Computed values

[r²SCAN ΔSCF on r²SCAN+rVV10 geometries] hydroxyl-covered monoclinic HfO2(-111) with OH densities of 2.3 nm⁻² (terminal) and 2.3 nm⁻² (bridging), surface Hf atom (bonded to 6 O, and to O of the adsorbate; 1.8 Å below the adsorbate-free surface's top heavy atom; one of 2 alike) beside the adsorbed product of the step O-Hf(OtBu)3* + H2O → O-Hf(OH)(OtBu)2* + tBuOH (earlier: Hf(OtBu)4 binds at O-H and loses OtBu as tBuOH), surface coverage 0.76 nm⁻² (remark: its lab check passed, but had no case like this; its calibration, in a metal, may not carry over; the product may have lower forms; less sure for a transition metal in a compound): BE(Hf 4f7/2) relative to E_vac of the surface prior to adsorption (single-line experimental calibration) = 21.49 eV